Simulation summary

At the RPBE//rev-vdW-DF2 level, Al(CH3)Cl* on Rh(100) (remark: the same calculation in rev-vdW-DF2 missed its lab check; some starts fell apart, so it may be short-lived) shows a ΔE_form (ref. Al(s), CH4(g), HCl(g), H2(g)) of -1.78 eV.